First-principles data

O at an interstitial site in amorphous Ga-Zn oxide (Ga:Zn = 1:2 at. ratio), at a site where it rests at charge 0 as a peroxide ion, with O bonded to Zn at 1.97 Å, Ga at 2.21 Å, Zn at 2.24 Å, and O bonded to Zn at 1.93 Å, Zn at 2.00 Å / HSE06 hybrid DFT (remark: a learned potential made the glass; not checked against measurements, and a related check on crystals missed; one site in one model; includes a lasting rearrangement of the glass) / (0/-2) level relative to the valence band maximum: 1.61 eV
substitutional Ti on the W site with an adjacent H adatom in freestanding single-layer 2H-WSe$_{2}$ / HSE06 hybrid DFT (remark: depends on the cell's size; the same atoms are lower as another defect; such values missed their lab check) / (+1/0) level relative to the valence band maximum: -0.17 eV / (+1/0) level's depth below the conduction band minimum: 2.25 eV / ε(+1/0) − E$_{vac}$: -5.65 eV
Au adsorbed on free-standing single-layer h-BN / dielectric-dependent range-separated hybrid r2SCAN (remark: such values missed their lab check) / (+1/0) level relative to the valence band maximum: 1.53 eV / ε(+1/0) − E$_{vac}$: -6.32 eV / (0/-1) level relative to the valence band maximum: 4.89 eV / ε(0/-1) − E$_{vac}$: -2.96 eV
4H-carborundum, Cl$_{\mathrm{C}}$, hexagonal C site, spin moment 0 μB in charge state +1 and 1 μB in charge state 0 / HISS (remark: the spin is unsure; this method missed its lab check) / (+1/0) level relative to the valence band maximum: 2.87 eV / (+1/0) level's depth below the conduction band minimum: 0.81 eV
zircon-type hafnium(IV) silicate, Y$_{\mathrm{Si}}$ / HSE06 hybrid DFT (remark: the host's gap may be too narrow; not checked against measurements) / (0/-1) level relative to the valence band maximum: 1.71 eV / (0/-1) level's depth below the conduction band minimum: 5.51 eV
wurtzite zinc monoxide (space group P6$_{3}$mc), Cu$_{\mathrm{i}}$ / DD-RSH-CAM (remark: a lower state may be missing; less sure for a partly filled d or f shell; the host's gap may be too wide; this method missed its lab check) / (+2/+1) level relative to the valence band maximum: 2.58 eV / (+2/+1) level's depth below the conduction band minimum: 1.37 eV
2H-MoSe2 (space group P63/mmc), Cl on Se's site / DD-RSH-CAM (remark: not converged with the cell's size; this method missed its lab check) / (+1/0) level relative to the valence band maximum: 0.89 eV / (+1/0) level's depth below the conduction band minimum: 0.49 eV
Ag_Sn in free-standing monolayer SnO / HSE06 hybrid DFT (remark: the defect holds the carrier little better than the perfect sheet does; such values missed their lab check) / (-1/-2) level relative to the valence band maximum: 4.11 eV / (-1/-2) level's depth below the conduction band minimum: -0.11 eV / ε(-1/-2) − E$_{vac}$: -1.99 eV